Simulation summary

GaAlNP (space group Pmc2_1), N-site O, 1 of 8 replaced by MACE-MPA-0 (machine-learned potential) -> ΔE_sub -2.72 eV
ordered In0.25Ga0.75Te0.75Se0.25 (space group P3m1), Se-site Bi, 1 of 4 replaced by SevenNet-0+D3(BJ) (machine-learned potential) -> ΔE_sub 1.61 eV
ZrGeO4 (space group I4_1/a), Ge-site Fe, 1 of 8 replaced by r²SCAN -> ΔE_sub 2.00 eV
K3PdH5 (space group P4/mbm), K-site Ag (10-fold site), 1 of 12 replaced by MACE-MPA-0 (machine-learned potential) -> ΔE_sub 1.13 eV
HfTi2GeO8 (space group Cm), Ti-site Zr (5-fold site), 1 of 6 replaced by PBEsol -> ΔE_sub -0.83 eV
WMoAl2N4 (space group P3m1), B substituting for N (next to 4 Al), 1 in 16 by r²SCAN -> ΔE_sub 7.46 eV
FeCo4Ga3 (space group R-3m), Co-site Ni (8-fold site), 1 of 16 replaced by r²SCAN -> ΔE_sub -0.28 eV
ordered Cd0.5Zn0.5O (space group Cmmm), Cd-site In, 1 of 8 replaced by HSE06 (remark: doubtful: it includes the strain energy of another functional's geometry) -> ΔE_sub -0.56 eV